Q: What does r2SCAN meta-GGA give for RhIn6 (P4/mmm) (remark: elastically unstable)?
A: The density is 7.84 g/cm³.

Task: estimate the r2SCAN meta-GGA result for Ba3TeO6 (Fm-3m) (remark: elastically unstable).
Answer: density 6.12 g/cm³

Task: estimate the r2SCAN meta-GGA result for CaCrIrO6 (P-31c).
Answer: density 5.71 g/cm³

Q: What does r2SCAN meta-GGA give for Sc6NiRh2 (Fmmm)?
A: The density is 5.14 g/cm³.

Q: What does r2SCAN meta-GGA give for Pb4ScTa3O13 (R3m)?
A: The density is 8.98 g/cm³.

Q: What does r2SCAN meta-GGA give for Dy5Si3B (P63/mcm)?
A: The density is 7.54 g/cm³.

Q: What does r2SCAN meta-GGA give for SrLaRh2O6 (Pmn21)?
A: The density is 7.12 g/cm³.

Q: What does r2SCAN meta-GGA give for Ba3PtO5 (P4/mbm)?
A: The density is 7.08 g/cm³.

Q: What does r2SCAN meta-GGA give for Sc3RhIn2 (Cmmm)?
A: The density is 6.32 g/cm³.

Task: estimate the r2SCAN meta-GGA result for Ba3Sr2Ca3 (Immm).
Answer: density 2.67 g/cm³

Task: estimate the r2SCAN meta-GGA result for Sr2Pt3CuSb4 (P-4m2).
Answer: density 9.38 g/cm³

Task: estimate the r2SCAN meta-GGA result for Ag3BiF8 (P2).
Answer: density 5.11 g/cm³

Q: What does r2SCAN meta-GGA give for La2Pd3Al4Si (P-4m2)?
A: The density is 6.20 g/cm³.

Task: estimate the r2SCAN meta-GGA result for Cu2Sb3 (R-3c).
Answer: density 7.58 g/cm³

Task: estimate the r2SCAN meta-GGA result for BaNi5Sn2 (Immm).
Answer: density 7.96 g/cm³

Task: estimate the r2SCAN meta-GGA result for TaV3C2 (Imma).
Answer: density 8.39 g/cm³

Q: What does r2SCAN meta-GGA give for Ba6Zn2In (Immm)?
A: The density is 4.41 g/cm³.

Task: estimate the r2SCAN meta-GGA result for CoNi12Al3 (P4/mmm).
Answer: density 8.05 g/cm³

Q: What does r2SCAN meta-GGA give for BaLaMgRuO6 (I-4)?
A: The density is 6.53 g/cm³.

Q: What does r2SCAN meta-GGA give for WCoRu2 (P4/mmm)?
A: The density is 13.9 g/cm³.

Q: What does r2SCAN meta-GGA give for Pd4Zn3Al (I4/mmm)?
A: The density is 9.63 g/cm³.

Q: What does r2SCAN meta-GGA give for Sr2Ni3RhSb4 (P-4m2)?
A: The density is 7.44 g/cm³.

Task: estimate the r²SCAN+rVV10 result for C14H20CaO2 (Fdd2).
Answer: density 1.32 g/cm³

Task: estimate the r²SCAN+U result for BiCo(PO4)2 (P-3m1).
Answer: density 5.12 g/cm³